DFT results

| formula | symmetry | case | theory | remark | result |
|---|---|---|---|---|---|
| amorphous SiO2 (4.1 OH/nm²) | - | etch step (*O)SiF3 + HF(g) + NH3(g) → *OH + NH3(g) + SiF4(g) (HF breaking the last Si-O back bond, with NH3 as the proton's relay; once the site has reacted with 2 HF), initial bond lengths at one Si site: Si–F 1.56, 1.57, 1.57 Å, Si–O 1.60 Å, cell area 1.45 nm² | transition-state theory on RPBE//r²SCAN+rVV10 | r2SCAN+rVV10 missed its lab check on barriers; one patch of a glass that a learned potential made; one site of one small amorphous model; the products lie above the transition state; the surface is metastable, as it has a lower form | log10 of the rate constant of crossing the barrier in s⁻¹ (from an intermediate, 25 °C) 10.3; log10 of the rate constant of crossing the barrier in s⁻¹ (from an intermediate, 250 °C) 11.7 |
| Si (silicon) | - | N at a substitutional site (N_Si), q = 0, C3v | r2SCAN | - | mean distance from N to 3 Si neighbours (for the defect's N, 64-site cell, one k-point) 1.855 Å; net spin moment 1 μB |
| CoSi2 (cobalt disilicide) | Fm-3m, No. 225 | freestanding 0.61 nm (111) film, atomic layers: 6, termination: Si on Co (both surfaces), as-cut outer layer spacing: 0.77 Å, adsorbate: Cl (ordered, top surface), coverage: 8.2 atoms/nm² | r2SCAN | - | relaxed interlayer spacing (layers 1 and 2 from the top) 0.451 Å; relaxed interlayer spacing (layers 2 and 3 from the top) 0.836 Å; relaxed interlayer spacing (layers 3 and 4 from the top) 1.513 Å |
| 5-cation-layer CeO2(111) slab (fluorite, Fm-3m) in vacuum | - | with 3 adsorbed H2O per face in a 51 Å² surface unit cell | LDA on r²SCAN+rVV10 geometries | the same calculation in r2SCAN+rVV10 missed its lab check | surface energy (mean of both faces, relative to the crystal and free H2O at 0 K) 0.08 J/m2; energy change from the bare film (per H2O taken up, negative if favorable) -1.000 eV |
| second intermediate in the aqueous cleavage of the Si-N bond of Si(NHSiH3)2F-NHSiH3 (a cluster model of silicon nitride) by HO2⁻ (keeping its O-O bond) | - | 3 further explicit waters, etchant at 1 mol/L, associative path; at this point: adduct | B3LYP-D4/C-PCM | - | Si-N distance (bond to the leaving group) 1.885 Å; Si-O distance (new bond) 1.768 Å; angle between the new bond and the bond to the leaving group 87 degrees |
| the gas-phase addition MoO2F2 + N2H4 → MoO(NH2NH)(OH)F2 | - | - | ωB97M-V//ωB97X-D3(BJ) | - | Eckart tunneling factor at the highest transition state (100 °C) 5.5; Eckart tunneling factor at the highest transition state (200 °C) 2.6; Eckart tunneling factor at the highest transition state (300 °C) 1.9; Eckart tunneling factor at the highest transition state (400 °C) 1.6 |
| aminated monoclinic HfO2(001), with 3.8 bridging NH2 and 3.8 bridging OH per nm² | - | etch step *Hf + *OH + HBr(g) → *Hf-Br + H2O(g) (HBr turning OH into H2O), 1.06 nm² cell | rev-vdW-DF2//r²SCAN+rVV10 | not checked against measurements; a lower path may exist; other bonds change too; the surface is metastable, as it has a lower form | reverse barrier (from the adsorbed products) 1.10 eV; overall barrier (largest rise from any state to a later one, desorption included) 2.01 eV |
| (100) face of bare copper | - | ordered monolayer of the carboxylic acid C5H10O2 (R-COOH → RCOO* + ½ H2, R = butyl), molecular coverage 5.26 nm⁻², 2 per periodic cell | r²SCAN+rVV10 on rev-vdW-DF2 geometries | not checked against measurements | reaction energy per molecule (from the uncoated surface and the gas, negative if favourable) -1.47 eV; work function of the uncoated surface 4.67 eV |
| initially bare bixbyite In2O3(111), after replacing 1.7 O per nm² by S | - | 1.78 nm² cell | rev-vdW-DF2//r²SCAN+rVV10 | - | shift of the vacuum level from the unmodified surface (against the potential deep in the slab) 0.23 eV |
| GaN (0001) face bearing H2O on one in four first-layer Ga atoms and OH on all the others, once it has adsorbed 7.6 HCl/nm² | - | cell area 1.05 nm² | r²SCAN+rVV10 | a rebuilt layer, which a real surface needn't reach; the polar slab has an unscreened field; the starting surface has a lower form | mean Bader charge before the modification (lifted surface O bonded to 1 H of the added atoms) -1.26 e; mean Bader charge after the modification (lifted surface O bonded to 1 H of the added atoms) -1.22 e |
| amorphous multicomponent oxide with In, Ga and Zn cations in a mole ratio of 3:1:2 | - | O atom (bonded to 1 In, 1 Ga and 2 Zn; 2.79 Å from the defect) at interstitial H (charge +1; as a hydroxyl; nearest metals Zn at 2.3 Å, Zn at 2.3 Å, In at 2.6 Å, In at 2.9 Å and In at 3.0 Å) | HSE06 on r²SCAN geometries | such values missed their lab check; a learned potential made the glass | quadrupole coupling C_Q of ¹⁷O -2.84 MHz |
| the gas-phase dissociative ionization e⁻ + GaH2(NMe2) → GaH(NMe2) + H⁺ + 2 e⁻ | - | - | ωB97M-V//ωB97X-D3(BJ) | not checked against measurements | thermochemical threshold energy at 0 K 16.94 eV |
| reaction PH* → H* + P* on Mo/N-terminated β-Mo2N(001) | - | - | harmonic transition-state theory on optB88-vdW//rev-vdW-DF2 | the same calculation in rev-vdW-DF2 missed its lab check on barriers; the saddle is mainly another motion than the bond's breaking | log10 of the backward rate constant in s⁻¹ (300 °C, per site at unit coverages) 5.7 |
| orthorhombic lead zirconium oxide | - | Cd dopant on a Pb site (Cd_Pb), 4h site, CN = 8 (O), d_avg = 2.73 Å | HSE06 | - | distance from the Cd atom to its nearest neighbour, O (charge +2) 2.26 Å; displacement of the Cd atom from the lattice site (charge +2) 0.24 Å; distance from the Cd atom to its nearest neighbour, O (charge 0) 2.27 Å; displacement of the Cd atom from the lattice site (charge 0) 0.27 Å; distance from the Cd atom to its nearest neighbour, O (charge -2) 2.81 Å; displacement of the Cd atom from the lattice site (charge -2) 0.45 Å |
| ZnO (zinc(II) oxide) | - | Ag-vacancy pair (Ag_Zn–V_O), charge +1, atom: O with 3 Zn at 1.93 to 1.94 Å and 1 Ag at 2.28 Å, 2.3 Å from the defect | r²SCAN ΔSCF | such values missed their lab check | core-level O 1s binding-energy shift (relative to the perfect crystal) -0.27 eV; initial-state part of the O 1s shift (relative to the perfect crystal) -0.05 eV; final-state (screening) part of the O 1s shift (relative to the perfect crystal) -0.22 eV |
| reduced-density amorphous InGaZnO4 (ρ = 5.53 g cm⁻³) | - | H atom (neighbours In at 1.84 Å (which has 5 O), In at 2.30 Å (5 O); nearest O at 2.63 and 2.67 Å) at interstitial H (charge -1; as H on metal; nearest metals In at 1.8 Å, In at 2.3 Å, Ga at 3.2 Å, Zn at 3.5 Å and Ga at 3.5 Å) | r2SCAN | such values missed their lab check, which had only other elements; a learned potential made the glass; usually not the lowest form at this charge | quadrupole coupling C_Q of ²H 0.039 MHz; field-gradient asymmetry η 0.37 |
| perovskite CaTiO3 with 5 Hf for Ti in 8 formula units | - | one quasi-random cell, stress-free, space group P1, pseudocubic axes a ≤ b ≤ c | PBEsol | not checked against measurements | lattice constant a 3.910 Å; lattice constant b 3.915 Å; lattice constant c 3.928 Å; volume per formula unit 60.10 Å³; mean bond angle at the anions that join octahedra 148.1 degrees; largest deviation of a cell angle from 90° 1.7 degrees |
| (110) face of bare molybdenum | - | ordered monolayer of the phosphonic acid C4H11O3P (R-PO(OH)2 → RPO3H* + ½ H2, R = butyl), molecular coverage 3.58 nm⁻², 1 per periodic cell | rev-vdW-DF2 | this kind of calculation missed its lab check; such tilts were far too large | tilt of the tails from the surface normal 48 degrees |
| gas-phase reaction [In(OMe)]2 → 2 In(OMe) | - | - | CCSD(T)//PBE0-D3(BJ) | not checked against measurements | dissociation enthalpy at 298 K 160.4 kJ/mol |
| indium gallium oxide (amorphous, 2 In per 1 Ga) | - | 11 non-hydroxyl O atoms (those within 4 Å of the defect) at interstitial H (charge +1; as a hydroxyl; nearest metals Ga at 2.3 Å, Ga at 2.5 Å, In at 2.7 Å, In at 3.1 Å and In at 3.3 Å) | r2SCAN | not checked against measurements; a learned potential made the glass; includes a lasting rearrangement of the glass; without the cell's charged background, about 0.2 eV higher per unit of positive charge | mean initial-state O 1s binding-energy shift (relative to the same atoms without the defect) -0.03 eV |
| 3R-MoS2 | R3m | Sb on Mo's site | DD-RSH-CAM | this method missed its lab check on levels | zero phonon line (electron capture at charge 0) 1.19 eV; relaxation energy (electron capture at charge 0) 0.04 eV; emission peak if radiative (electron capture at charge 0) 1.14 eV; emission width at 300 K (electron capture at charge 0) 0.11 eV |
| gaseous CS | - | name: carbon monosulfide | r²SCAN-D4//ωB97X-D3(BJ) | this method's mean absolute error is over its lab check's limit | vertical ionization energy 11.19 eV |
| the gas-phase reaction Ir(MeCp)(chd) → IrH(chd) + cyclo[C(CH2)CHCHCHCH] | - | chd: 1,3-cyclohexadiene | CCSD(T)//PBE0-D3(BJ) | not checked against measurements | reaction enthalpy at 298 K 368.5 kJ/mol |
| (501)/[010] symmetric tilt GB of β-Sn | - | - | r2SCAN | not checked against measurements; r2SCAN puts another bulk phase lower; a lower structure may exist; may depend on the cell's size | work of separation to the crystal's plain, relaxed faces 0.75 J/m² |
| an isolated pair of neutral Xe and Pb atoms | - | lowest electronic state found, relative to the separate atoms | scalar-relativistic Hartree-Fock | not checked against measurements; lacks spin-orbit coupling, which matters here | interaction energy (1.2 Å apart) 174.6 eV; interaction energy (1.3 Å apart) 119.2 eV; interaction energy (1.4 Å apart) 82.93 eV; interaction energy (1.5 Å apart) 58.61 eV; interaction energy (1.6 Å apart) 41.88 eV; interaction energy (1.8 Å apart) 21.81 eV |
| InAs:Sc (F-43m, [Sc] = 1.1×10²¹ cm⁻³, 6.25% of the In sublattice) | - | periodically repeated neutral impurity, at the pure host's r2SCAN+rVV10 lattice constants, SOC not included | r2SCAN | not checked against measurements | dopant scattering potential for electrons (rms matrix element times cell volume, between states 1.03 Å⁻¹ apart and 1.19 eV from the band edge) 93 eV Å³ |
| Ir-for-Pd substitution in suspended single-layer penta-PdSe2 | - | - | HSE06 | such sites, shapes and spins missed their lab check | distance from the Ir atom to its nearest neighbour, Se (charge +1) 2.35 Å; Bader charge of the Ir atom (charge +1) 0.21 e; net spin moment (charge 0) 1 μB; distance from the Ir atom to its nearest neighbour, Se (charge 0) 2.38 Å; Bader charge of the Ir atom (charge 0) 0.18 e; net spin moment (charge -1) 0.0 μB |
| surface-bound IrH(PF3)4 on IrSi (011) in the b < a < c axis setting, Si-terminated | - | - | RPBE//rev-vdW-DF2 | the same calculation in rev-vdW-DF2 missed its lab check | adsorption energy (negative if bound) 0.70 eV; formation energy (against Ir(s), HF(g), PH3(g) and H2(g)) -5.08 eV |
| single Ta atom adsorbed at a close-packed step of W(110) | - | - | RPBE | - | energy at the step's foot relative to the terrace -0.664 eV |
| free-standing Hf0.5Zr0.5O2 slab (parent phase: monoclinic P21/c, orientation: (100), cation layers: 6) | - | hafnium and zirconium occupying alternate planes, 2 NH3 added to each face of the 27 Å² cell | one-shot HSE06 on r²SCAN+rVV10 orbitals and geometries | not checked against measurements; sensitive to the arrangement of H | change in ionisation energy from the bare film (from the bulk band edge, mean of both faces) -3.37 eV |
| gas-phase DI process e⁻ + Ta(SH)2 → 2e⁻ + Ta(SH)⁺ + SH | - | - | ωB97M-V//ωB97X-D3(BJ) | not checked against measurements; a ground state's spin is unsure | thermochemical threshold energy at 0 K 11.26 eV |
| the reaction AlH2(N(CH3)3)* → AlH(N(CH3)3)* + H* on Rh(111) | - | - | optB88-vdW//rev-vdW-DF2 | this method puts whole depositions too far uphill | reaction energy (each species adsorbed separately) -0.04 eV |